Simulation summary

r2SCAN gives TaGeC2 (P3m1) (ordered P3m1 structure with 25% unlike-atom pairs) a density of states within about 0.4 eV of the Fermi level of 0.199 states/eV per atom and an energy relative to the P63mc order of -96.68 meV/atom.
LDA predicts that Ni2CuSn (P3m1) has a density of states within about 0.4 eV of the Fermi level of 0.583 states/eV per atom.
optB88-vdW predicts that WMo2N3 (Cmc21) (at 10 GPa) has a density of states within about 0.4 eV of the Fermi level of 0.458 states/eV per atom.
r2SCAN gives Co4NiSi10 (I4/mmm) a density of states within about 0.4 eV of the Fermi level of 0.259 states/eV per atom.
r2SCAN gives beta-Co (nonmagnetic calculation) a density of states within about 0.4 eV of the Fermi level of 2.056 states/eV per atom.
rSCAN gives NbAl5 (P6322) (remark: doubtful) a density of states within about 0.4 eV of the Fermi level of 0.462 states/eV per atom.
optB86b-vdW predicts that RuCo (R-3m) has a density of states within about 0.4 eV of the Fermi level of 1.441 states/eV per atom and a largest spin moment on one atom of 1.262 μB.
PBE predicts that Zr5AgSb3 (P63/mcm) (-1.6% uniaxial deformation along [11-20]) has a density of states within about 0.4 eV of the Fermi level of 0.655 states/eV per atom, an energy relative to the unstrained cell of 3.169 meV/atom and a uniaxial stress, positive in tension of -2.930 GPa.
LDA predicts that Nb3AsP2 (Cm) (ordered Cm structure with 25% unlike-atom pairs) has a density of states within about 0.4 eV of the Fermi level of 0.292 states/eV per atom.
LDA predicts that MnCoN (Pnma) has a density of states within about 0.4 eV of the Fermi level of 0.846 states/eV per atom, a spin polarisation near the Fermi level of -7.61 % and a largest spin moment on one atom of 2.474 μB.
LDA predicts that Cu3In5Sn3Sb (Amm2) (on the lattice of Au3In5Sn3Sb) has a density of states within about 0.4 eV of the Fermi level of 0.430 states/eV per atom.
r2SCAN gives LuBa2Cu3O6 (P4/mmm) (-2% biaxial strain in the (110) plane) a density of states within about 0.4 eV of the Fermi level of 0.269 states/eV per atom, an energy relative to the unstrained cell of 7.517 meV/atom and a mean in-plane stress, positive in tension of -4.392 GPa.
LAK predicts that Si3Sb4 (P63/m) (remark: doubtful) has a density of states within about 0.4 eV of the Fermi level of 0.246 states/eV per atom.
PBEsol predicts that CuZnO2 (P3m1) has a density of states within about 0.4 eV of the Fermi level of 0.598 states/eV per atom and a spin polarisation near the Fermi level of -6.57 %.
PBEsol predicts that Fe3Co4PtPd4 (Pmm2) has a density of states within about 0.4 eV of the Fermi level of 0.847 states/eV per atom, a spin polarisation near the Fermi level of -54.06 % and a largest spin moment on one atom of 2.969 μB.
PBE+D3(BJ) predicts that PtSSe (C2) has a density of states within about 0.4 eV of the Fermi level of 0.187 states/eV per atom and an energy relative to the P3m1 order of 0.476 meV/atom.
PBEsol predicts that Mn3NiN (P-4m2) (+1.2% (001) biaxial strain) has a density of states within about 0.4 eV of the Fermi level of 0.896 states/eV per atom, a largest spin moment on one atom of 2.609 μB, an energy relative to the unstrained cell of 3.191 meV/atom and a mean in-plane stress, positive in tension of 4.253 GPa.
BLYP predicts that PdNi7Ge4Si4 (Pm) (+1.6% uniaxial strain along [001]) has a density of states within about 0.4 eV of the Fermi level of 0.317 states/eV per atom.
LDA predicts that CuAl5 (P-3m1) (-4.5% uniaxial deformation along [0001]) (remark: doubtful) has a density of states within about 0.4 eV of the Fermi level of 0.336 states/eV per atom.
PBE+D3(BJ) gives WVS4 (P-3m1) (+2% (0001) biaxial strain) a density of states within about 0.4 eV of the Fermi level of 0.270 states/eV per atom, a spin polarisation near the Fermi level of -24.18 %, a largest spin moment on one atom of 0.749 μB, an energy relative to the unstrained cell of 10.49 meV/atom and a mean in-plane stress, positive in tension of 5.005 GPa.
r2SCAN predicts that TiTaNbAl9 (Fmm2) (shear strain of +1.5% between the [001] and [010] directions) has a density of states within about 0.4 eV of the Fermi level of 0.252 states/eV per atom, an energy relative to the unstrained cell of 1.241 meV/atom and a shear stress of 1.698 GPa.
r2SCAN predicts that CdFeSTe (Pmmm) has a density of states within about 0.4 eV of the Fermi level of 0.635 states/eV per atom and a largest spin moment on one atom of 3.264 μB.
rev-vdW-DF2 gives Nb3ReS8 (P-6m2) (at 1.5 gigapascals) a density of states within about 0.4 eV of the Fermi level of 0.663 states/eV per atom.
PBE predicts that RuCuAl4 (P4/nmm) has a density of states within about 0.4 eV of the Fermi level of 0.425 states/eV per atom.